1. reaction CaI(g) → Ca(g) + I(g): B2GP-PLYP-D3(BJ)//ωB97X-D3(BJ) (remark: not checked against measurements) bond dissociation energy at 0 K 2.85 eV